r2SCAN+rVV10 predicts that SiMe4 adsorbed on bare monoclinic ZrO2(-111) (adsorbed without dissociation, 0.75/nm²) has a shortest H(adsorbate)-Zr(surface) bond length of 2.62 Å.
DFT (PBEsol) gives the band of the symmetric P-H stretch of PH2 bonded to Ge (one mode per cell) at the reacting site after the step PH3(g) → PH2* + H* (at two bonded surface atoms (bare Ge and bare Ge)) on H-terminated Ge(110) (apart from the reaction site) (cell covering 1.4 square nanometres) (remark: not checked against measurements; the product may have lower forms) a per-cell infrared absorption intensity for light polarized normal to the surface of 0.3 km/mol.
transition-state theory on HSE06-D3(BJ)//r2SCAN+rVV10 predicts that H2 adsorbed on methylated amorphous SiO2 (a model of SiOCH), with 2.8 Si-CH3 and 1.4 OH per nm², carrying the product of O-H* + MoF6 → O-MoF5* + HF (1.45 nm² cell) (remark: not checked against measurements; one patch of a glass that a learned potential made; the slab may have a lower form) has a k$_{B}$ T² d ln k$_{des}$/dT for molecular desorption at 250 °C of 0.03 eV, a log10(k$_{des}$/s⁻¹) for molecular desorption at 150 °C of 12.0, a log10(k$_{des}$/s⁻¹) for molecular desorption at 250 °C of 12.1, a log10(k$_{des}$/s⁻¹) for molecular desorption at 350 °C of 12.1 and a log10(k$_{des}$/s⁻¹) for molecular desorption at 450 °C of 12.1.
HISS gives V_O defect in amorphous In-Zn oxide, In/Zn = 1/1 (mean over sites, Fermi level at the conduction band minimum, against ½O$_{2}$) (remark: a learned potential made the glass; not checked against measurements; some of its traps are shallow in r2SCAN, and may ionise in a larger cell) a formation energy in charge state 0 of 3.61 eV.
ωB97M-V/SMD//B3LYP-D4 with no outer waters predicts that the complexation equilibrium [Mn(H$_{2}$O)$_{6}$]²⁺ + C$_{2}$H$_{6}$O$_{7}$P$_{2}$²⁻ ⇌ [Mn(C$_{2}$H$_{6}$O$_{7}$P$_{2}$)(H$_{2}$O)$_{4}$] + 2 H$_{2}$O in water (ligand, in any protonation state: 1-hydroxyethane-1,1-diphosphonate) (remark: this method missed its lab check; the method's mean absolute error on like measurements is 8.1 log units) has a log K for binding at 25 °C of 14.2 and a Δ$_{r}$G° at 25 °C of -81.0 kJ/mol.
ωB97M-V//ωB97X-D3(BJ) gives WF$_{3}$Cl$_{2}$⁻(g) → WF$_{3}$Cl⁻(g) + Cl(g) (remark: not checked against measurements) an energy change on dissociation at 0 K of 4.02 eV.
rev-vdW-DF2 gives Sb adatom on a freestanding GaS monolayer (remark: not checked against measurements) a binding energy of the free neutral atom to the sheet (positive if bound) of 0.22 eV.
transition-state theory on rev-vdW-DF2//r2SCAN+rVV10 gives HfI4 adsorbed on a full inhibitor layer of ethanol (bound by EtOH → C2H5O* + ½ H2; 4.7 per nm²), less one molecule per cell, on clean copper (111) surface (at a gas pressure of 10 Pa, in a 1.48 nm² simulation cell) (remark: not checked against measurements; the inhibitors move aside, over an unknown barrier; with estimated vibrations) a lg θ$_{eq}$ for molecular adsorption at 250 °C, with no reactions considered of 0.0.
r2SCAN meta-GGA predicts that an O atom (neighbours Ga at 1.88 Å (which has 4 O), In at 2.21 Å (6 O), In at 2.22 Å (6 O), In at 2.36 Å (6 O)) in amorphous In-Ga oxide (In:Ga = 1:1) (defect-free, quenched sample 3) (remark: not checked against measurements; a learned potential made the glass) has an initial-state ΔBE(O 1s) vs. the O mean in the defect-free film of 0.60 eV.
rev-vdW-DF2 predicts that Al(N(CH$_{3}$)$_{2}$)2(Me-amd)(ads) on CoAl(110) (Al/Co termination) (Me-amd: N,N'-dimethylacetamidinate) has a carbon–carbon bond length in the adsorbate of 1.51 Å.
r2SCAN on r2SCAN+rVV10 geometries predicts that reacted SiH2 (split into SiH (on Mo) and H (on Mo)) on adsorbate-free Mo(110) (0.89 nm⁻² coverage) (remark: other products may be lower) has an electron work function (EWF) with adsorbate of 4.66 eV.
transition-state theory on r2SCAN+rVV10 predicts that (cyclopentadienyl)tris(dimethylamido)hafnium adsorbed on a full inhibitor layer of trimethoxy(phenyl)silane (bound by SiPh(OMe)3 → SiC9H13O3* + ½ H2; 1.3 per nm²), less one molecule per cell, on bare W(110) (1.48 nm² cell) (remark: not checked against measurements; with estimated vibrations) has a k$_{B}$ T² d ln k$_{des}$/dT for molecular desorption at 250 °C of 1.89 eV, a log10 of the prefactor of molecular desorption in s⁻¹ at 250 °C of 24.0, a log10(k$_{des}$/s⁻¹) for molecular desorption at 150 °C of 1.5, a log10(k$_{des}$/s⁻¹) for molecular desorption at 250 °C of 5.8 and a log10(k$_{des}$/s⁻¹) for molecular desorption at 350 °C of 8.7.
transition-state theory on optB88-vdW//r2SCAN+rVV10 predicts that the reaction O-H* + HfCpCl3 → O-Hf(C5H5)Cl2* + HCl (HfCpCl3 = trichloro(cyclopentadienyl)hafnium) at a full inhibitor layer of bis(dimethylamino)dimethylsilane (bound by SiMe2(NMe2)2 + H* → SiC4H12N* + C2H7N; 1.7 per nm²) on amorphous HfO$_{2}$ with 6.7 OH/nm² (at a gas pressure of 10 Pa, in a 1.19 nm² simulation cell) (remark: not checked against measurements; from a constrained structure, not a true saddle; one patch of a glass that a learned potential made; with estimated vibrations) has an activation energy for reaction out of the adsorbed state from the Arrhenius equation at 250 °C of 0.20 eV, a log10(k/s⁻¹) from the adsorbed state at 250 °C of 9.1 and a log10 of the reaction probability at 250 °C of -9.2.
r2SCAN+rVV10 gives Gd-doped m-Hf$_{0.5}$Zr$_{0.5}$O$_{2}$ (P21/c), 6.25 cat% Gd, with 1.56% compensating O vacancies (polar-phase (111) in-plane lattice, ε$_{∥}$ = +3%, this phase in its lowest-energy epitaxial orientation, single quasirandom Hf$_{15}$Zr$_{15}$Gd$_{2}$O$_{63}$ supercell) an effective CN of O of 3.3 and a mean bond length around O of 2.136 Å.
transition-state theory on RPBE//r2SCAN+rVV10 predicts that the reaction Si-H* + SiHCl3 → Si-Cl* + SiH2Cl2 (ligand's swap with surface hydrogen) on hydrogen-passivated Si(100)-2×1 surface with one H bonded to each dimer Si atom (calculated in a cell of 1.18 square nanometers) (remark: not checked against measurements) has a decadic logarithm of the rate of passage over the barrier (s⁻¹ per empty site) starting from gas at 1 Torr and 100 °C of -26.8, a decadic logarithm of the rate of passage over the barrier (s⁻¹ per empty site) starting from gas at 1 Torr and 200 °C of -20.8, a decadic logarithm of the rate of passage over the barrier (s⁻¹ per empty site) starting from gas at 1 Torr and 300 °C of -16.9 and a decadic logarithm of the rate of passage over the barrier (s⁻¹ per empty site) starting from gas at 1 Torr and 400 °C of -14.1.
RPBE//rev-vdW-DF2 predicts that SiF$_{2}$CH$_{3}$* dissociation to SiFCH$_{3}$* + F* on the NiSi(111) surface exposing both Ni and Si has an energy barrier for the surface reaction from the adsorbed initial state of 0.84 eV.